Computed values

According to r2SCAN+SOC, an Ir2 Sc3 Zn1(110) slab (space group P4/mmm, No. 123) (9.0 Å thick film) (remark: doubtful) has a density of states within about 0.2 eV of the Fermi level of 0.651 states/eV per atom.
At the GGA-PBEsol level, bismuth substituting for calcium (site 3 of 3) in Ca5 O6 Zn1 (space group C2/m, No. 12) (1-in-20 replacement) shows a substitution energy of 6.2 eV.
According to r²SCAN, a neutral vacancy on the tellurium sublattice in Al1 In2 Te4 (space group I-42m, No. 121) (28-site supercell) has a density of states within about 0.4 eV of the Fermi level of 0.235 states/eV per atom.
At the MACE-MPA-0+D3(BJ) (machine-learned potential) level, Ag1 Ga1 P2 S6 (space group C2, No. 5) shows a shear modulus (Hill average) of 18.75 GPa, a Young's modulus (Hill average) of 47.77 GPa and a Poisson's ratio (Hill average) of 0.274.
At the GGA-PBEsol level, iron substituting for copper (site 1 of 2) in Cu2 Ti1 (space group P6<sub>3</sub>/mmc, No. 194) (1-in-24 replacement) (remark: doubtful) shows a density of states within about 0.4 eV of the Fermi level of 1.056 states/eV per atom, a spin polarisation near the Fermi level of 24.74 %, a net spin moment of the cell of 13.54 μB and a largest spin moment on one atom of 1.716 μB.
According to GGA-PBEsol, La2Pd4Zn3Hg (space group C222) has a calculated band gap of 0.0 eV.
According to HISS, a two-dimensional crystal of Ga2 In2 Se3 Te1 (space group Pm, No. 6) (2 layers thick) has a calculated band gap of 1.8 eV.
According to r²SCAN, a neutral H interstitial in GaAl5Sb6 (space group R3) (48-atom cell) has a largest shift of a host atom of 0.890 Å.
At the r2SCAN+rVV10 level, lead substituting for indium in I5 In2 Tl3 (space group C2/m, No. 12) (1-in-6 replacement) shows a calculated widest gap near the Fermi level of 1.628 eV and a calculated gap between filled and empty levels of 0.000 eV.
According to r²SCAN, sulfur substituting for arsenic (site 4 of 4) in Al1 As4 In6 P3 (space group Cm, No. 8) (1-in-12 replacement) has a substitution energy of -1.4 eV.
At the HSE level, cobalt substituting for nickel in Ni1 V1 (space group P4/nmm, No. 129) (1-in-16 replacement) shows a density of states within about 0.4 eV of the Fermi level of 0.509 states/eV per atom.
According to SG4, a neutral vacancy on the copper sublattice (site 1 of 2) in Ca1 Cu6 Mg6 (space group C2/m, No. 12) (26-site supercell) has a density of states within about 0.4 eV of the Fermi level of 0.414 states/eV per atom.
At the HLE17 level, a neutral vacancy on the magnesium sublattice in Al1 Ga3 Mg2 O8 (space group C2/m, No. 12) (28-site supercell) shows a calculated widest gap near the Fermi level of 2.653 eV and a calculated gap between filled and empty levels of 0.000 eV.
At the GGA-PBEsol level, Au1 Ir2 Lu1 Mg3 Y2 (space group Amm2, No. 38) shows a volume of 20 Å³ per atom.
According to PBEsol+D3, Cu3 P1 Se4 (space group P-43m, No. 215) has a density of states within about 0.4 eV of the Fermi level of 0.397 states/eV per atom.
According to GGA-PBEsol, an In8 Sn3(110) slab (space group C2/m, No. 12) (13.0 Å thick film) has a work function of 4.0 eV.
At the HSE level, a neutral vacancy on the thallium sublattice in Hf1 Pb1 S4 Tl2 (space group C2/c, No. 15) (32-site supercell) shows a calculated widest gap near the Fermi level of 1.585 eV and a calculated gap between filled and empty levels of 0.000 eV.
According to r2SCAN+D3(BJ)-ATM, a Bi1 C2 Sn1 Y4(11-20) slab (space group P-6m2, No. 187) (5.4 Å thick film) (remark: doubtful: it includes the strain energy of another functional's geometry) has a surface energy of 1.4 J/m².
According to r²SCAN, hafnium substituting for yttrium in K1 S4 Si1 Y1 (space group P2<sub>1</sub>, No. 4) (1-in-4 replacement) has a lattice constant a of 6.352 Å, a lattice constant b of 6.581 Å, a lattice constant c of 8.580 Å, a mean distance from the doped site to its 7 nearest neighbours of 2.710 Å and a change in volume per atom of -1.622 %.
At the r²SCAN level, a neutral vacancy on the germanium sublattice (site 6 of 6) in Ge6 S1 Sn1 Te6 (space group Cm, No. 8) (vs. pure elements, 42 atoms/cell) shows a formation energy of 0.0 eV.
At the vdW-DF3-opt1 level, antimony substituting for tantalum in S3 Se1 Ta1 W1 (space group Cm, No. 8) (16.7% Sb doping) shows a density of states within about 0.4 eV of the Fermi level of 0.349 states/eV per atom.
According to r2SCAN+SOC, Ga1 Rh2 V1 (space group P4/mmm, No. 123) has a volume of 13 Å³ per atom.
At the r2SCAN+D3(BJ) level, a neutral vacancy on the germanium sublattice in a sheet of Al1 Ge1 Te3 (40-site supercell) (remark: doubtful: the moment doesn't fit the electron count, so bands are partly filled on this k-mesh) shows a net spin moment of the cell of 1 μB and a largest spin moment on one atom of 0.067 μB.
According to r²SCAN, a neutral cadmium antisite on the zinc site in Be1 Cd1 Te3 Zn1 (space group P3m1, No. 156) (vs. pure elements, 24 atoms/cell) has a formation energy of 0.2 eV.
At the GGA-PBEsol level, a Co5 Fe1 Pd1(11-20) slab (space group R3m, No. 160) (5.1 Å thick film) shows a surface energy of 2.5 J/m².
According to HSEsol, TaNb5As3P3 (space group Imm2) has a density of states within about 0.4 eV of the Fermi level of 0.159 states/eV per atom.
At the TM level, a (010)-oriented slab of Ag1 Al1 Te2 (~9 Å thick ({110} of the parent cubic lattice), outermost Te replaced by Se) shows a calculated smallest direct gap of 1.179 eV.
At the HSE level, C1 N3 Ti4 (space group Cmmm, No. 65) shows a density of states within about 0.4 eV of the Fermi level of 0.288 states/eV per atom.
At the GGA-PBEsol level, Ti4Zn2Al3Ga3 (space group Cm) shows a density of states within about 0.4 eV of the Fermi level of 0.471 states/eV per atom and an energy of mixing from Ti2ZnAl3 and Ti2ZnGa3 in the Cmmm structure of -4.905 meV/atom.
According to HSE, a Cu3 Pd4 Sn2(100) slab (space group C2/m, No. 12) (8.0 Å thick film) has a calculated band gap of 0.0 eV.
At the BEEF-vdW level, a Mo5 Nb1(010) slab (space group C2/m, No. 12) (6.7 Å thick film) (remark: doubtful: it includes the strain energy of another functional's geometry) shows a surface energy of 2.9 J/m².
At the PET-OMat-S (machine-learned potential) level, the (110) surface of zinc-blende CdSe (space group F-43m) (8.6 Å film) shows a surface energy of 0.3 J/m².